Calculated properties

crystal	symmetry	experiment	theory	remark	result
EuO3Ti	#221	-	r2SCAN+D4	-	μ_spin(Eu) 6.68 μB
rock-salt EuSe	-	ordered moment = 6.96 μB (NaCl type, for Eu, extrapolated to 0 K)	GGA-PBEsol	-	μ_spin(Eu) 6.73 μB
Eu	Im-3m	Eu (bcc, Im-3m): ordered moment = 5.9 μB (for Eu, neutron diffraction)	LDA	-	μ_spin(Eu) 6.96 μB
filled skutterudite EuRu4Sb12	-	-	LAK	-	μ_spin(Eu) 6.91 μB
rock-salt EuTe	-	ordered moment = 6.94 μB (NaCl type, for Eu, extrapolated to 0 K)	LDA	-	μ_spin(Eu) 6.77 μB
EuB6	Pm-3m	-	GGA-PBEsol	-	μ_spin(Eu) 6.65 μB
Eu3In2P4	#58	-	r²SCAN	-	μ_spin(Eu) 6.79 μB
EuLiPSe4	#40	-	BLYP	it relaxed far from the starting structure	μ_spin(Eu) 6.78 μB
Eu3Fe5O12	#230	-	r2SCANh	-	μ_spin(Eu) 5.96 μB; μ_spin(Fe) 3.97 μB
Eu2Ge2OS6Zn	#113	-	r²SCAN	-	μ_spin(Eu) 6.81 μB